Relaxed structures from a DFT study of a Ga vacancy near the interface of SiO2 on the polar faces of Al0.25Ga0.75N

They can include metastable forms and reference structures, such as a clean host or a free molecule. Learned potentials proposed many of the starting structures, and made any amorphous part.

A periodic cell (Al20Ga58H6N75O73Si33, charge +3), relaxed in r2SCAN:
265
Lattice="11.4786 0 0 -0.4415 11.4701 0 0.8757 -0.6175 24.9292" pbc="T T T"
N 8.5 7.177 0.487
N 2.299 8.837 0.451
N 4.629 11.064 0.592
N 9.407 4.161 0.703
N 3.297 5.718 0.728
N 0.161 6.447 0.714
N 5.424 7.935 0.684
N 6.247 4.902 0.752
N 1.89 0.414 0.874
N 10.375 1.128 0.943
N 7.228 1.906 0.873
N 4.135 2.694 0.946
N 1.034 3.399 0.86
N 10.756 9.56 0.861
N 7.79 10.323 0.857
Ga 10.294 7.713 1.238
Ga 4.095 9.298 1.212
Ga 3.751 0.845 1.312
Ga 11.16 4.706 1.349
Ga 8.04 5.419 1.259
Ga 1.917 7.035 1.274
Ga 7.225 8.51 1.305
Al 1.053 10.064 1.288
Ga 6.8 0.083 1.351
Ga 9.019 2.393 1.402
Ga 2.789 3.974 1.427
Al 5.021 6.183 1.378
Al 9.492 10.847 1.448
Al 0.602 1.658 1.452
Ga 5.912 3.174 1.493
N 10.277 7.727 3.231
N 4.112 9.231 3.221
N 1.1 9.988 3.217
N 6.78 0.092 3.31
N 3.733 0.858 3.289
N 0.628 1.65 3.324
N 11.176 4.704 3.309
N 8.041 5.463 3.258
N 5.009 6.223 3.277
N 1.97 7.016 3.272
N 7.169 8.483 3.268
N 9.455 10.797 3.332
N 8.98 2.41 3.36
N 5.915 3.21 3.412
N 2.815 3.997 3.362
Ga 1.956 0.333 3.87
Ga 10.332 1.13 3.928
Ga 4.127 2.656 3.944
Ga 1.04 3.439 3.94
Ga 9.393 4.22 3.916
Al 6.319 4.984 3.917
Al 3.266 5.75 3.902
Ga 0.161 6.5 3.9
Ga 8.529 7.234 3.914
Al 5.427 7.99 3.861
Al 2.39 8.766 3.879
Ga 10.787 9.496 3.891
Ga 7.667 10.273 3.911
Ga 4.577 11.02 3.917
Ga 7.212 1.876 3.965
N 1.943 0.355 5.823
N 6.321 4.98 5.816
N 3.235 5.756 5.808
N 5.412 8.025 5.777
N 2.413 8.751 5.81
N 10.323 1.13 5.874
N 7.197 1.845 5.914
N 4.12 2.655 5.89
N 1.002 3.448 5.879
N 9.441 4.224 5.874
N 0.171 6.476 5.905
N 8.533 7.259 5.897
N 10.772 9.507 5.863
N 7.629 10.315 5.874
N 4.604 11.013 5.892
Al 11.188 4.698 6.435
Al 1.945 6.996 6.403
Ga 1.076 10.044 6.442
Ga 9.427 10.798 6.438
Al 6.768 0.087 6.487
Ga 3.709 0.846 6.478
Ga 0.626 1.629 6.472
Ga 8.98 2.413 6.453
Ga 5.899 3.194 6.489
Ga 2.789 3.965 6.451
Ga 8.069 5.478 6.527
Ga 5.008 6.251 6.5
Ga 7.166 8.511 6.505
Al 4.149 9.261 6.455
Ga 10.286 7.758 6.599
N 11.191 4.641 8.328
N 1.988 6.962 8.304
N 6.771 0.113 8.395
N 3.691 0.892 8.44
N 0.658 1.575 8.428
N 8.981 2.391 8.385
N 5.857 3.211 8.45
N 2.808 3.917 8.4
N 7.975 5.259 8.416
N 6.979 8.615 8.411
N 4.176 9.239 8.38
N 1.128 10.136 8.409
N 9.438 10.805 8.382
N 5.055 6.238 8.509
N 10.405 7.827 8.604
Al 4.113 2.67 8.948
Ga 0.219 6.41 8.859
Ga 2.378 8.757 8.934
Ga 10.323 1.12 8.997
Ga 7.21 1.918 9.039
Ga 1.042 3.376 9.04
Ga 9.428 4.194 9.023
Ga 3.284 5.675 9.042
Ga 10.844 9.657 9.025
Ga 7.685 10.276 9.03
Ga 4.569 11.043 9.046
Al 1.989 0.387 9.07
Al 6.291 4.945 9.156
Al 5.394 7.985 9.186
N 4.065 2.724 10.792
N 0.17 6.437 10.808
Ga 10.206 7.713 10.777
N 10.296 1.096 10.897
N 9.422 4.095 10.928
N 2.34 8.675 10.865
N 7.689 10.283 10.945
N 1.989 0.379 11.014
N 7.253 1.922 10.986
N 0.974 3.296 11.001
N 3.183 5.713 11.038
N 4.531 11.02 11.036
N 6.285 4.922 11.108
N 10.812 9.564 11.084
Al 1.859 6.951 11.23
N 5.312 8.069 11.166
Ga 6.784 0.123 11.543
Ga 11.179 4.659 11.523
Ga 3.801 0.994 11.561
Al 0.548 1.512 11.589
Al 9.02 2.353 11.578
Ga 5.804 3.066 11.599
Ga 2.738 3.886 11.637
N 8.547 7.233 11.597
Ga 1.172 10.042 11.626
Ga 9.421 10.815 11.607
Ga 8.101 5.306 11.706
Ga 7.118 8.601 11.746
Al 3.914 9.342 11.679
Ga 4.952 6.208 11.834
H 8.809 7.333 12.591
O 5.032 1.949 13.024
O 2.623 9.787 13.1
O 11.722 0.889 13.193
H 2.727 3.762 13.178
O 11.328 5.222 13.229
O 6.973 0.033 13.314
O 9.373 2.149 13.258
O 8.637 4.986 13.405
O 7.428 8.975 13.511
O 4.979 6.011 13.644
O 9.078 11.039 13.769
Si 10.318 1.074 13.993
Si 7.466 10.47 14.099
Si 10.039 5.216 14.191
O 3.26 7.714 14.526
Si 5.171 2.28 14.64
O 6.354 3.411 14.734
Si 2.98 9.295 14.674
O 4.378 10.061 14.864
Si 4.099 6.376 14.955
O 9.925 6.644 14.986
O 3.694 2.765 15.084
O 2.935 5.259 15.207
O 10.235 4.084 15.297
O 10.631 1.484 15.513
O 5.53 1.034 15.582
O 6.868 10.542 15.606
O 1.163 3.223 15.722
Si 2.678 3.779 15.829
O 7.682 5.639 15.814
O 1.883 9.543 15.821
Si 5.303 10.933 15.873
Si 7.088 4.109 16.021
Si 11.082 2.963 16.066
Si 8.866 6.732 16.212
O 4.972 6.618 16.33
O 8.596 8.329 16.472
O 10.914 9.655 16.624
O 8.14 3.073 16.682
O 5.895 4.308 17.102
Si 0.954 9.398 17.168
Si 9.459 9.425 17.328
O 4.765 10.553 17.337
O 3.025 3.825 17.379
O 10.605 3.055 17.613
Si 5.561 5.799 17.649
O 9.433 6.21 17.639
O 8.631 10.797 17.594
O 1.066 7.938 17.902
Si 9.028 2.999 18.057
O 1.415 10.539 18.242
O 6.908 6.334 18.426
O 4.392 5.66 18.746
Si 3.131 4.637 18.755
O 9.84 8.927 18.827
Si 5.323 -0.446 18.884
Si 8.439 0.064 18.919
O 8.788 1.628 18.851
Si 8.418 5.827 18.858
O 8.546 4.217 19.021
O 1.817 5.554 18.961
O 6.863 -0.088 19.081
O 4.461 0.917 19.099
Si 1.371 7.079 19.27
Si 1.647 -0.366 19.763
O 3.365 3.448 19.812
O 4.425 9.77 19.824
O 2.062 1.186 19.955
O 2.596 7.823 20.02
Si 3.54 1.865 20.054
O 8.901 6.53 20.225
Si 9.906 9.861 20.165
O 8.612 10.81 20.237
O 11.15 10.884 20.177
O 11.567 6.92 20.264
Si 3.236 9.125 20.723
O 2.103 10.277 20.827
Si 10.165 7.15 21.026
O 9.994 8.74 21.311
O 4.284 1.875 21.494
O 5.888 -0.2 22.073
O 3.631 8.696 22.256
O 10.088 6.467 22.534
Si 5.218 1.173 22.567
O 5.354 4.171 23.237
O 1.555 7.306 23.245
O 6.131 8.641 23.154
O 6.402 1.99 23.341
O 11.493 4.269 23.294
O 10.188 1.907 23.42
O 8.806 4.118 23.383
O 2.754 4.682 23.358
O 7.4 6.239 23.4
O 1.561 0.897 23.526
O 4.7 6.584 23.522
Ga 6.024 10.374 23.54
O 8.209 -0.556 23.588
O 8.71 8.327 23.581
Si 2.683 8.388 23.553
O 10.349 10.341 23.637
O 4.153 0.587 23.71
Ga 7.05 3.793 23.727
Ga 1.194 5.571 23.675
Si 8.964 6.742 23.665
O 1.962 9.856 23.696
Si 10.223 3.46 23.808
Si 6.156 7.237 23.833
Ga 11.291 0.586 23.867
Si 4.197 5.069 23.861
Si 2.716 -0.068 24.04
Si 8.87 9.853 24.008
H 8.09 1.256 24.776
H 1.933 2.777 24.762
H 11.577 9.036 24.768
H 5.1 2.12 24.861

A periodic cell (Al20Ga58H6N75O73Si33, charge +4, net moment 1 μB), relaxed in r2SCAN:
265
Lattice="11.4786 0 0 -0.4415 11.4701 0 0.8757 -0.6175 24.9292" pbc="T T T"
N 2.285 8.854 0.432
N 8.501 7.205 0.511
N 4.602 11.092 0.561
N 9.41 4.19 0.702
N 3.302 5.732 0.732
N 0.166 6.458 0.702
N 5.409 7.968 0.674
N 7.213 1.946 0.832
N 6.269 4.985 0.788
N 7.765 10.35 0.844
N 1.858 0.426 0.851
N 10.351 1.146 0.928
N 4.127 2.715 0.89
N 1.028 3.41 0.851
N 10.736 9.577 0.854
Ga 10.305 7.73 1.241
Ga 4.074 9.335 1.202
Ga 6.777 0.124 1.322
Ga 3.722 0.872 1.284
Ga 8.073 5.45 1.312
Ga 1.913 7.049 1.269
Ga 7.215 8.546 1.311
Al 1.031 10.079 1.283
Al 0.573 1.673 1.445
Ga 9.004 2.416 1.397
Ga 5.899 3.213 1.443
Ga 2.781 3.98 1.423
Ga 11.165 4.721 1.356
Al 5.006 6.23 1.407
Al 9.47 10.871 1.439
N 10.274 7.74 3.227
N 4.1 9.255 3.205
N 1.088 10.003 3.206
N 6.763 0.122 3.279
N 3.718 0.883 3.263
N 0.618 1.668 3.313
N 8.966 2.429 3.343
N 11.176 4.718 3.307
N 8.043 5.482 3.279
N 4.998 6.25 3.29
N 1.965 7.031 3.267
N 7.158 8.506 3.265
N 9.443 10.811 3.318
N 5.9 3.237 3.371
N 2.81 4.013 3.356
Ga 1.942 0.354 3.853
Ga 10.317 1.147 3.91
Ga 7.198 1.905 3.94
Ga 4.123 2.675 3.926
Ga 1.034 3.451 3.936
Ga 9.396 4.224 3.918
Al 6.313 4.999 3.903
Al 3.256 5.765 3.9
Ga 0.153 6.512 3.897
Ga 8.524 7.259 3.909
Al 5.416 8.021 3.853
Al 2.379 8.785 3.865
Ga 10.772 9.513 3.879
Ga 7.65 10.31 3.889
Ga 4.566 11.05 3.891
N 1.937 0.364 5.81
N 6.318 4.992 5.805
N 3.233 5.766 5.814
N 5.406 8.048 5.766
N 2.407 8.761 5.796
N 10.315 1.139 5.854
N 7.186 1.866 5.89
N 4.114 2.669 5.888
N 1.002 3.46 5.881
N 9.44 4.229 5.868
N 0.166 6.484 5.903
N 8.526 7.276 5.893
N 10.76 9.513 5.853
N 7.615 10.342 5.854
N 4.596 11.031 5.874
Ga 0.61 1.636 6.442
Ga 8.974 2.416 6.436
Ga 2.781 3.973 6.44
Al 11.178 4.706 6.422
Al 1.934 7.01 6.383
Ga 7.169 8.54 6.442
Al 4.139 9.28 6.427
Ga 1.062 10.052 6.41
Ga 9.418 10.812 6.411
Al 6.761 0.115 6.461
Ga 3.698 0.854 6.451
Ga 5.9 3.206 6.464
Ga 8.079 5.486 6.467
Ga 5.015 6.27 6.467
Ga 10.274 7.765 6.586
N 11.19 4.654 8.319
N 1.99 6.979 8.291
N 6.761 0.138 8.377
N 3.68 0.897 8.437
N 0.644 1.584 8.412
N 8.974 2.394 8.373
N 5.859 3.234 8.441
N 2.81 3.929 8.437
N 7.972 5.225 8.389
N 6.952 8.668 8.379
N 4.172 9.252 8.357
N 1.111 10.137 8.384
N 9.434 10.808 8.362
N 5.07 6.261 8.499
N 10.378 7.811 8.598
Ga 0.216 6.428 8.837
Al 4.133 2.663 8.898
Ga 2.375 8.781 8.896
Al 1.961 0.385 9.012
Ga 10.304 1.121 8.97
Ga 7.209 1.931 9.021
Ga 1.003 3.378 8.985
Ga 9.448 4.158 9.016
Ga 3.291 5.727 8.969
Ga 10.825 9.646 8.97
Ga 7.68 10.338 9.001
Ga 4.573 11.049 9.005
Al 6.269 4.948 9.146
Al 5.367 8.01 9.161
Ga 10.186 7.705 10.709
N 4.088 2.694 10.787
N 0.172 6.438 10.801
N 2.343 8.682 10.836
N 10.291 1.108 10.883
N 9.432 4.101 10.922
N 7.678 10.302 10.921
N 1.949 0.359 10.977
N 7.242 1.931 10.989
N 0.982 3.303 11.032
N 4.528 11.019 11.027
N 6.29 4.922 11.09
N 3.202 5.739 11.058
N 5.312 8.087 11.126
N 10.79 9.556 11.053
Ga 2.739 3.919 11.239
Al 1.846 6.969 11.212
Ga 3.738 0.937 11.421
Ga 6.785 0.129 11.53
Ga 11.161 4.691 11.539
Al 0.529 1.503 11.573
Al 9.022 2.363 11.572
Ga 5.822 3.082 11.602
N 8.534 7.236 11.555
Ga 1.135 10.01 11.552
Ga 9.418 10.818 11.557
Ga 8.116 5.305 11.712
Ga 7.123 8.61 11.704
Al 3.911 9.335 11.673
Ga 5.009 6.242 11.793
H 8.802 7.343 12.546
O 4.979 2.13 13.102
O 2.688 9.684 13.115
O 11.735 0.93 13.197
O 6.951 0.07 13.318
O 9.355 2.156 13.258
O 11.32 5.21 13.256
O 8.613 5.026 13.421
O 7.417 9.002 13.465
O 5.162 6.16 13.601
O 9.08 11.053 13.739
Si 10.315 1.085 13.973
Si 7.478 10.489 14.057
Si 10.013 5.221 14.197
O 3.198 7.571 14.605
Si 5.316 2.205 14.672
Si 2.996 9.176 14.684
O 3.165 4.997 14.791
O 6.377 3.383 14.884
Si 4.2 6.314 14.879
O 4.431 9.879 14.908
O 9.934 6.631 15.035
O 10.209 4.076 15.304
O 3.713 2.555 15.416
O 10.632 1.476 15.505
O 5.482 0.901 15.569
O 6.92 10.52 15.582
O 1.166 3.208 15.659
Si 2.614 3.867 15.781
O 1.886 9.493 15.808
O 7.706 5.6 15.912
Si 5.35 10.791 15.878
H 3.59 1.824 16.048
Si 11.057 2.957 16.05
Si 7.139 4.083 16.166
O 4.96 6.468 16.321
Si 8.89 6.719 16.266
O 8.575 8.309 16.51
O 10.9 9.612 16.623
O 8.184 3.019 16.77
O 5.934 4.253 17.242
Si 0.942 9.343 17.151
O 2.925 4.234 17.262
Si 9.446 9.413 17.348
O 4.839 10.456 17.353
O 10.669 3.057 17.617
O 8.629 10.795 17.612
Si 5.591 5.774 17.705
O 9.473 6.221 17.697
O 1.063 7.887 17.894
Si 9.107 2.989 18.127
O 1.406 10.487 18.217
O 6.938 6.326 18.463
Si 3.131 4.746 18.776
O 4.419 5.725 18.808
O 9.828 8.92 18.847
Si 5.354 -0.456 18.877
Si 8.457 0.077 18.941
O 8.903 1.62 18.921
Si 8.455 5.829 18.908
O 4.418 0.881 18.971
O 6.867 0.018 19.06
O 8.61 4.218 19.063
O 1.826 5.593 19.143
Si 1.36 7.131 19.324
O 3.397 3.4 19.592
Si 1.622 -0.368 19.716
O 1.987 1.209 19.767
Si 3.479 1.83 19.91
O 4.471 9.796 19.856
O 2.574 7.927 20.024
Si 9.885 9.856 20.184
O 11.144 10.859 20.169
O 8.904 6.523 20.287
O 11.553 6.989 20.298
O 8.584 10.793 20.256
Si 3.248 9.198 20.745
O 2.151 10.393 20.806
Si 10.161 7.178 21.074
O 9.953 8.759 21.347
O 4.128 1.813 21.385
O 5.867 -0.194 22.039
O 3.615 8.757 22.277
Si 5.05 1.109 22.458
O 10.13 6.509 22.583
O 6.26 1.998 23.143
O 6.102 8.644 23.119
O 1.59 7.271 23.204
O 5.4 4.05 23.329
O 11.544 4.243 23.284
O 2.794 4.634 23.348
O 10.136 1.938 23.422
O 8.882 4.226 23.361
O 7.402 6.23 23.418
O 1.493 0.899 23.495
O 4.755 6.509 23.473
Ga 5.989 10.382 23.522
O 8.17 -0.551 23.567
O 4.061 0.559 23.646
O 8.652 8.323 23.594
Si 2.647 8.405 23.552
O 10.306 10.348 23.61
Ga 1.235 5.547 23.675
Si 8.999 6.759 23.705
O 1.87 9.844 23.683
Si 10.253 3.483 23.815
Ga 7.141 4.226 23.776
Si 6.14 7.266 23.837
Ga 11.228 0.6 23.87
Si 4.224 5.022 23.875
Si 2.627 -0.077 24.022
Si 8.835 9.864 23.997
H 8.107 1.303 24.736
H 5.071 2.153 24.805
H 1.922 2.789 24.754
H 11.554 9.056 24.762

A periodic cell (Al20Ga58H6N75O73Si33, charge +1), relaxed in r2SCAN:
265
Lattice="11.4786 0 0 -0.4415 11.4701 0 0.8757 -0.6175 24.9292" pbc="T T T"
N 2.3 8.826 0.439
N 8.498 7.155 0.493
N 4.623 11.05 0.573
N 9.397 4.143 0.699
N 3.293 5.704 0.72
N 0.158 6.436 0.713
N 5.429 7.92 0.691
N 1.034 3.379 0.844
N 6.248 4.881 0.758
N 7.783 10.297 0.85
N 1.88 0.403 0.862
N 10.376 1.114 0.93
N 7.227 1.885 0.858
N 4.13 2.684 0.946
N 10.756 9.534 0.852
Ga 4.097 9.29 1.2
Ga 6.791 0.066 1.332
Ga 3.745 0.833 1.295
Ga 11.156 4.686 1.328
Ga 8.034 5.401 1.278
Ga 1.922 7.024 1.26
Ga 10.284 7.689 1.25
Ga 7.232 8.484 1.326
Al 1.054 10.051 1.269
Ga 9.013 2.37 1.396
Ga 2.785 3.962 1.42
Al 5.018 6.161 1.368
Al 9.49 10.832 1.422
Al 0.595 1.641 1.452
Ga 5.91 3.149 1.484
N 1.984 7.013 3.244
N 4.115 9.223 3.206
N 1.111 9.974 3.188
N 6.776 0.077 3.289
N 3.729 0.843 3.277
N 0.629 1.631 3.32
N 8.977 2.379 3.346
N 11.174 4.674 3.274
N 8.047 5.456 3.287
N 5.005 6.207 3.268
N 10.274 7.703 3.251
N 7.183 8.458 3.296
N 9.451 10.776 3.301
N 5.911 3.186 3.398
N 2.808 3.987 3.358
Al 5.418 7.976 3.843
Ga 1.955 0.314 3.866
Ga 10.332 1.101 3.922
Ga 4.122 2.641 3.933
Ga 1.034 3.424 3.939
Ga 9.401 4.185 3.902
Al 6.309 4.96 3.897
Al 3.261 5.74 3.896
Ga 0.179 6.472 3.886
Al 2.393 8.758 3.864
Ga 10.8 9.481 3.874
Ga 7.665 10.271 3.893
Ga 4.578 11.012 3.906
Ga 7.209 1.859 3.957
Ga 8.547 7.219 4.038
N 1.955 0.345 5.821
N 6.272 4.927 5.79
N 3.254 5.744 5.804
N 0.355 6.3 5.781
N 5.354 8.024 5.754
N 2.413 8.75 5.801
N 10.836 9.666 5.768
N 10.325 1.086 5.865
N 7.19 1.831 5.901
N 4.105 2.636 5.88
N 0.999 3.417 5.875
N 9.446 4.167 5.851
N 7.616 10.328 5.855
N 4.605 11.008 5.885
N 8.398 7.202 6.021
Ga 2.781 3.956 6.447
Al 11.174 4.678 6.444
Ga 8.035 5.359 6.437
Al 1.959 6.995 6.411
Ga 7.084 8.56 6.421
Al 6.764 0.092 6.488
Ga 3.711 0.835 6.481
Ga 0.619 1.596 6.477
Ga 8.977 2.368 6.457
Ga 5.881 3.16 6.485
Ga 5.02 6.243 6.492
Al 4.127 9.268 6.455
Ga 1.075 10.022 6.462
Ga 9.418 10.736 6.456
Ga 8.612 7.279 8.227
N 11.194 4.664 8.326
N 1.965 6.976 8.309
N 6.781 0.108 8.392
N 3.693 0.887 8.439
N 0.663 1.569 8.424
N 8.992 2.387 8.378
N 5.881 3.232 8.443
N 2.821 3.922 8.388
N 8.053 5.429 8.417
N 7.134 8.512 8.418
N 4.195 9.236 8.376
N 1.098 10.104 8.432
N 9.443 10.777 8.393
N 5.086 6.252 8.489
Al 4.132 2.679 8.941
Ga 0.188 6.439 8.889
Ga 2.404 8.763 8.941
Ga 10.32 1.112 8.989
Ga 7.222 1.914 9.029
Ga 1.047 3.385 9.036
Ga 9.427 4.178 9.007
Ga 3.301 5.685 9.024
N 10.261 7.776 8.957
Ga 7.674 10.278 9.023
Ga 4.58 11.048 9.04
Al 1.986 0.377 9.068
Al 6.348 4.964 9.12
Al 5.453 8.007 9.144
Ga 10.816 9.618 9.062
N 4.097 2.725 10.775
N 10.319 1.103 10.895
N 9.449 4.105 10.914
N 0.247 6.423 10.871
N 2.38 8.685 10.876
N 7.718 10.281 10.948
N 2.016 0.384 11.014
N 7.278 1.925 10.982
N 1.007 3.295 10.986
N 3.244 5.716 11.01
Ga 10.293 7.711 10.985
N 4.559 11.028 11.035
N 6.33 4.927 11.084
N 5.363 8.08 11.147
Al 1.931 6.949 11.226
N 10.861 9.584 11.173
Ga 6.815 0.13 11.541
Ga 3.825 1.007 11.543
Ga 11.214 4.648 11.529
Al 0.573 1.525 11.578
Al 9.048 2.366 11.57
Ga 5.825 3.074 11.575
Ga 2.767 3.889 11.647
Ga 1.214 10.056 11.648
Ga 9.452 10.829 11.608
Ga 8.139 5.29 11.732
N 8.582 7.227 11.712
Al 3.961 9.345 11.664
Ga 4.998 6.208 11.804
Ga 7.16 8.604 11.766
H 8.751 7.294 12.726
O 5.045 1.967 13.026
O 2.669 9.796 13.113
O 11.748 0.921 13.195
H 2.796 3.813 13.168
O 6.994 0.054 13.317
O 9.384 2.156 13.257
O 11.302 5.158 13.254
O 8.605 4.944 13.44
O 7.432 9 13.538
O 5.007 6.03 13.628
O 9.101 11.056 13.786
Si 10.341 1.094 13.987
Si 7.489 10.499 14.106
Si 10.009 5.178 14.196
O 3.281 7.71 14.536
Si 5.173 2.284 14.64
Si 3.019 9.293 14.678
O 6.354 3.416 14.755
Si 4.135 6.374 14.945
O 4.423 10.043 14.885
O 9.92 6.629 14.98
O 3.702 2.75 15.112
O 2.977 5.261 15.226
O 10.208 4.092 15.354
O 10.653 1.494 15.514
O 5.538 1.035 15.58
O 6.905 10.576 15.62
O 1.165 3.252 15.729
Si 2.692 3.782 15.832
O 1.923 9.541 15.833
O 7.688 5.637 15.854
Si 5.334 10.943 15.882
Si 7.095 4.104 16.038
Si 11.088 2.972 16.077
Si 8.886 6.724 16.219
O 5.012 6.624 16.322
O 8.629 8.326 16.488
O 10.953 9.649 16.631
O 8.133 3.057 16.707
O 5.902 4.305 17.122
Si 0.993 9.392 17.176
Si 9.498 9.421 17.337
O 4.8 10.564 17.346
O 3.021 3.818 17.388
O 10.614 3.033 17.631
Si 5.578 5.805 17.648
O 8.678 10.798 17.609
O 9.453 6.209 17.652
O 1.094 7.928 17.91
Si 9.036 2.99 18.07
O 1.453 10.534 18.25
O 6.92 6.334 18.441
O 4.396 5.674 18.733
Si 3.153 4.629 18.759
O 9.886 8.928 18.835
Si 8.475 0.051 18.936
O 8.79 1.623 18.871
Si 8.432 5.827 18.864
Si 4.918 10.999 18.904
O 8.563 4.216 19.031
O 1.834 5.539 18.982
O 6.907 -0.143 19.104
O 4.516 0.899 19.134
Si 1.387 7.064 19.281
Si 1.698 -0.364 19.773
O 3.421 3.444 19.811
O 4.448 9.72 19.797
O 2.117 1.187 19.963
O 2.601 7.814 20.035
Si 3.6 1.864 20.084
O 8.909 6.538 20.228
Si 9.958 9.857 20.177
O 11.2 10.88 20.186
O 11.573 6.896 20.261
O 8.668 10.81 20.251
Si 3.269 9.108 20.731
O 2.154 10.277 20.831
Si 10.18 7.137 21.037
O 10.039 8.73 21.316
O 4.342 1.9 21.517
O 5.811 -0.255 22.065
O 3.652 8.665 22.254
O 10.089 6.442 22.533
Si 5.259 1.152 22.591
O 5.352 4.165 23.243
O 1.553 7.305 23.238
O 6.163 8.622 23.154
O 11.483 4.267 23.302
O 2.754 4.695 23.344
O 6.455 1.924 23.378
O 10.198 1.902 23.399
O 8.787 4.101 23.386
O 7.401 6.232 23.399
O 1.554 0.872 23.494
O 4.689 6.595 23.541
Ga 6.026 10.362 23.505
O 8.216 -0.583 23.572
O 8.746 8.303 23.573
Si 2.697 8.372 23.55
O 10.349 10.326 23.638
O 4.142 0.622 23.728
Ga 7.027 3.709 23.726
Ga 1.192 5.568 23.677
Si 8.962 6.715 23.67
O 1.989 9.848 23.681
Si 10.21 3.45 23.806
Si 4.207 5.064 23.846
Si 6.159 7.223 23.837
Ga 11.288 0.575 23.871
Si 2.72 -0.069 24.028
Si 8.872 9.829 24.002
H 1.939 2.749 24.747
H 8.069 1.242 24.761
H 11.576 8.994 24.758
H 5.096 2.112 24.861
